tungsten phosphide (#109) by DFT-LDA → K0 268 GPa
cadmium zinc selenide CdZnSe2 (#160) by Stillinger-Weber (force field) → cell volume per atom 25.1 Å3/atom
cobalt nickel silicide Co3NiSi8 (#12), uniaxial strain ∥ [100]: +2%, transverse dimensions constant by GFN1-xTB (tight binding) → E(ε) − E(0) 3.569 meV per atom, uniaxial normal stress (compression negative) 3.864 GPa
Mg3S2Se (#187) by DFT (PBEsol) (remark: without LO-TO splitting) → top zone-centre optical mode 376 1/cm
t-zirconium dioxide by DFT-LDA → calculated band-gap energy 4.04 eV; vs experimental value: band gap = 5.8 eV (tetragonal)
niobium aluminum nitride Nb3AlN4 (#221) by DFT (PBEsol) (remark: doubtful: it includes the strain energy of another functional's geometry) → enthalpy of formation -1.07 eV per atom
yttrium ruthenium phosphide YRu2P2 (#139), -1% [001] uniaxial strain by r2SCAN+SOC → electronic density of states near the Fermi level (within about 0.2 eV) 0.344 states/eV per atom, E(ε) − E(0) 1.032 meV per atom, uniaxial normal stress (compression negative) -2.150 GPa
purple gold (AuAl2) by DFT (PBE) → K0 105 GPa